DFT results

At the AM05 level, Cs2SnCl2At2 (I4/mmm, No. 139) shows a calculated direct band gap of 1.496 eV.
According to HSE06 hybrid DFT, NaNbS2 (P-6m2, No. 187) (biaxially strained by -3% in the (0001) plane, cell otherwise fixed) has a calculated direct band gap of 2.233 eV, a strain energy per atom of 24.70 meV atom⁻¹ and an average of the two in-plane principal stresses (tension taken as positive) of -7.913 GPa.
According to HSE12s+SOC, C11H12FIN4O3 (P1, No. 1) (under 0.5 GPa) has a calculated direct band gap of 3.980 eV and a hole eff. mass (directional harmonic avg.) of 2.220 m_e.
According to r2SCAN-L, LuSiO (R-3m, No. 166) has a calculated direct band gap of 1.227 eV.